First-principles data

We ran DFT (r2SCAN) on Cu3Te2 (space group P-42_1m) and found that its energy of formation is -0.07 eV per atom.
We ran r²SCAN+rVV10 on Ba2Ge2Se5 (space group Pnma) and found that its density is 5.12 g/cm³, its energy above competing phases is -10 meV/atom and its cohesive energy is 4.21 eV/atom. As measured, Ba2Ge2Se5 (orthorhombic) has a density of 5.113 g/cm³ (calculated from X-ray cell).